First-principles data

r²SCAN+D4 predicts that HfNI in Pmmn has an electron effective mass for density of states calculations of 1.21 mₑ, a closest approach in energy of the next band to the lowest conduction band in the vicinity of the CBM of 1.56 eV, a m*_e along the lightest axis of 0.29 mₑ, an energy separation to the next conduction band at the CBM of 1.71 eV, a hole density-of-states effective mass of 0.71 mₑ and a minimum VB1–VB2 splitting over states near the VBM of 0.19 eV.